Computed values

| Compound | Symmetry | System | experiment | Method | Remark | Result |
|---|---|---|---|---|---|---|
| hexagonal Al2As3B2P | #187 | - | - | LDA | - | average volume per atom 16.9 A^3/atom |
| Cr4NiP | P4/mcc | - | - | GGA-PBE | - | magnetization M 0.00 μB/atom |
| Cs3HoBr6 | Fm-3m | - | - | r²SCAN | - | magnetization M 0.40 μB/atom |
| trigonal Pt2Se6Sn | #164 | - | - | optB88-vdW | - | DOS within ~0.2 eV of EF 0.099 states/eV per atom |
| rhombohedral C2GeSi | #160 | +1% biaxial strain in the (11-20) plane, other dimensions held | - | GFN1-xTB (tight binding) | - | computed Eg^dir 2.955 eV |
| orthorhombic PdS2 | #61 | - | formation enthalpy -19.4 kcal/mol (298 K) | LDA | - | formation enthalpy -0.43 eV/atom |
| orthorhombic AlO3Y | #74 | on the lattice of LaAlO3 | - | GGA-PBEsol | - | computed Eg^dir 4.186 eV |
| trigonal Se8Sn3Zr | #164 | - | - | MACE-MPA-0+D3(BJ) (machine-learned potential) | - | formation enthalpy -0.65 eV/atom |
| Y2Sc2InN5 | I4/mmm | -2.4% biaxial strain in the (001) plane, other dimensions held | - | GGA-PBE | - | computed Eg^dir 0.155 eV |
| monoclinic Ga3InO6 | #8 | at 3 GPa | - | PBE+D3(BJ) | doubtful | direction-averaged hole mass mh (harmonic mean) 0.862 mₑ |
| cubic CoFeMn2 | #225 | - | - | MACE-MPA-0 (machine-learned potential) | - | average volume per atom 11.7 A^3/atom |
| trigonal Al4As2PSb | #156 | - | - | GGA-PBEsol | - | CBM effective mass 0.18 mₑ |
| In2GaAlO6 | P-6m2 | - | - | LDA | - | direction-averaged hole mass mh (harmonic mean) 1.780 mₑ |
| tetragonal K2O6WZr | #123 | at 12 GPa | - | GGA-PBEsol | - | DOS within ~0.2 eV of EF 0.109 states/eV per atom |
| ZrTiO4 | P21/m | at 6 GPa | - | r²SCAN | doubtful: the cell's symmetry or starting geometry may have kept it from a lower structure | average volume per atom 10.6 A^3/atom |
| trigonal Ga4SSe3 | #156 | - | - | r2SCAN+D3(BJ) | - | computed Eg^dir 1.558 eV |
| Ba4Ti3O10 | Cmce | -1.5% uniaxial strain along [010] | - | GGA-PBEsol | - | lattice parameter along the a axis 5.651 angstrom; cell length b 5.566 angstrom; cell length c 29.29 angstrom; density 6.149 g/cm3; mean nearest-neighbour distance 2.141 angstrom; minimum first-shell coordination distance d_min of Ba 2.730 angstrom |
| monoclinic GeNiPtSi | #4 | - | - | GGA-PBEsol | - | formation enthalpy -0.37 eV/atom |
| Cr3AgO6 | C2/m | - | - | PBE+U | - | lattice parameter along the a axis 5.083 angstrom; cell length b 9.036 angstrom; cell length c 6.452 angstrom; lattice angle β of the conventional cell 104.2 deg |
| rhombohedral GaIn2N5Sc2 | #160 | +0.75% biaxial strain in the (0001) plane | - | TPSS | - | computed Eg^dir 1.966 eV |
| tetragonal HfO2 | - | +1% uniaxial strain along [001] | - | GGA-PBEsol | - | frequency of the lowest Γ-point optical mode (negative values denote imaginary frequencies) 89.78 cm^-1 |
| tetragonal HfN2Ti | #123 | - | - | GGA-PBEsol | - | DOS within ~0.2 eV of EF 0.393 states/eV per atom; average band velocity magnitude at EF 7.633 10⁵ m/s |
| monoclinic Al3As6Ga2In | #8 | - | - | B3LYP | - | computed Eg^dir 2.008 eV |
| trigonal CGe7 | #156 | - | - | PET-OMat-S (machine-learned potential) | - | average volume per atom 20.9 A^3/atom |